Calculated properties

[r2SCAN] AuAg₃ (P6₃/mmc, hexagonal): E_f = -0.1 eV atom⁻¹
[PBEsol] ScHfN (P3m1, trigonal): E_f = -1.3 eV atom⁻¹